DFT results

When a (010) slab of monoclinic Ga$_2$AlAs$_2$Sb [Cm] (8.4 Å film) is calculated with PBEsol+D3, the CBM depth below vacuum is 3.9 eV.